Calculated properties

formula  space group  case  functional  result
monoclinic Ca2Ga3Ge  Cm, No. 8  -  BLYP  density of states within about 0.2 eV of the Fermi level 0.378 states/eV per atom
TiIrCoAl  F-43m  -  DFT (PBEsol)  density of states within about 0.2 eV of the Fermi level 0.384 states/eV per atom; mean Fermi velocity 3.360 10⁵ m/s; spin polarisation near the Fermi level 72.66 %; largest spin moment on one atom 0.933 μB
tetragonal Ag5Cu  P4/mmm, No. 123  -  TM  density of states within about 0.2 eV of the Fermi level 0.278 states/eV per atom
trigonal TaCrC  P3m1, No. 156  -  MACE-MPA-0 (machine-learned potential)  volume 11.9 Å³ per atom
MgHfZn  P4/nmm  -  DFT (r2SCAN)  volume 19.2 Å³ per atom
MoVS2Se2  P-6m2  -  r²SCAN+D3(BJ)  bulk modulus 49 GPa
monoclinic Rb2AuCuSe2  C2/m, No. 12  +2% uniaxial strain parallel to [100]  r²SCAN+D3(BJ)  mean electronic relative permittivity 4.417; long-wavelength refractive index (mean over directions) 2.102
VNi6Cd  P4/mmm  -  HISS  volume 11.5 Å³ per atom